Simulation summary

crystal  case  functional  remark  initial-state oxygen 1s core-electron binding energy minus its mean value in the film without defects [eV]  initial-state chemical shift of the O 1s XPS binding energy from the same atom's defect-free value [eV]
InGaZnO4 in the amorphous phase  O atom (bonded to 3 In; 3.11 Å from the defect) at an O vacancy holding one H (charge -1; as H on metal; the missing O was bonded to 2 In and 1 Ga; nearest metals Ga at 2.1 Å, Ga at 2.3 Å, In at 2.6 Å, In at 2.8 Å and In at 3.5 Å)  r2SCAN meta-GGA  not checked against measurements; a learned potential made the glass; it may ionize in a larger cell; metals trap two of the electrons, and in HSE06 such forms are almost never as stable as charge +1; without the cell's charged background, about 0.2 eV higher per unit of positive charge; with the core hole its sign may differ  -0.64  0.24
amorphous In-Ga-Zn oxide (In:Ga:Zn = 3:1:2)  O atom (bonded to 2 In and 2 Zn; 3.21 Å from the defect) at interstitial H (charge +1; as a hydroxyl; nearest metals Zn at 2.5 Å, In at 2.7 Å, Ga at 2.8 Å, Ga at 3.0 Å and In at 3.1 Å)  r2SCAN meta-GGA  not checked against measurements; a learned potential made the glass; the structure isn't a minimum in HSE06; without the cell's charged background, about 0.2 eV higher per unit of positive charge; with the core hole its sign may differ  0.21  0.08